DFT results

Pb₅Sn₂Te₇ (Immm, #71) was studied in PBEsol (remark: doubtful), where its mean electron effective mass equals 0.11 m_e. Within PBEsol, NaAg₃HfS₄ (P4̄3m, #215) is found to have a mean electron effective mass of 0.30 m_e. Within PBEsol, RbTaP₂O₈ (C2/m, #12) (+1.5% uniaxial strain along [001]) (remark: doubtful) is found to have a mean electron effective mass of 1.20 m_e. Within HSE06+D3, TaF₅ (P4/n, #85) is found to have a mean electron effective mass of 2.55 m_e. NaCaLuH₆ (P6̄, #174) was studied in WC (remark: doubtful), where its mean electron effective mass equals 1.08 m_e. Within PBEsol, SnSi₇C₈ (R3m, #160) (-1% biaxial strain in the (0001) plane) is found to have a mean electron effective mass of 0.54 m_e. SrTiP2O8 (P-3m1) was studied in HSE06, where its mean electron effective mass equals 1.14 m_e. Ga₆AlInAs₇Sb (Cm, #8) (-1.5% uniaxial strain along [001]) was studied in PBEsol (remark: doubtful: the gap is so narrow that the bands may be inverted), where its mean electron effective mass equals 0.03 m_e. Within mBEEF, HgZn₃Se₃Te (R3m, #160) is found to have a mean electron effective mass of 0.08 m_e. Al₄GaP₅ (I4̄, #82) (on the lattice of Al4GaAs5) was studied in r²SCAN (remark: doubtful), where its mean electron effective mass equals 0.36 m_e. LaSc3O6 (Imm2) (-0.5% biaxial strain in the (010) plane) was studied in PBEsol, where its mean electron effective mass equals 1.66 m_e. SrMg3PbN4 (P1) (P1 order with 46% unlike pairs) was studied in r²SCAN, where its mean electron effective mass equals 0.18 m_e. Within TASK, RbMgAs (P4/nmm, #129) is found to have a mean electron effective mass of 0.34 m_e. Within r²SCAN, Ga₂Al₄Sb₃As₃ (P3m1, #156) is found to have a mean electron effective mass of 0.15 m_e. Within r²SCAN, K7AgO4 (Imm2) is found to have a mean electron effective mass of 0.45 m_e. Within r²SCAN, Ca₂Cu₂ZnO₂S₂ (I4/mmm, #139) (+1.5% biaxial strain in the (100) plane) is found to have a mean electron effective mass of 0.25 m_e.